HSE06 on r2SCAN geometries predicts that an In atom (bonded to 5 O; 3.62 Å from the defect) at an O vacancy (charge 0; the missing O was bonded to 1 In, 1 Ga and 1 Zn; nearest metals Zn at 1.5 Å, Ga at 1.7 Å, In at 2.5 Å, In at 3.1 Å and Ga at 3.4 Å) in a-InGaZnO (In:Ga:Zn = 3:2:1) (remark: such values missed their lab check, which had only other elements; a learned potential made the glass) has a quadrupole coupling C_Q of ¹¹⁵In of 205 MHz. DFT-r2SCAN predicts that an In atom (neighbours O at 2.03, 2.09, 2.13, 2.29 and 2.35 Å; nearest metal In at 3.13 Å; 2.31 Å from the defect) at an O vacancy (charge +2; the missing O was bonded to 3 In; nearest metals In at 2.0 Å, In at 2.3 Å, Zn at 3.3 Å, In at 3.3 Å and In at 3.6 Å) in non-crystalline In-Zn oxide of metal composition In:Zn = 2:1 (remark: such values missed their lab check, which had only other elements; a learned potential made the glass; the structure isn't a minimum in HSE06; includes a lasting rearrangement of the glass) has a quadrupole coupling C_Q of ¹¹⁵In of 418 MHz and a field-gradient asymmetry η of 0.66.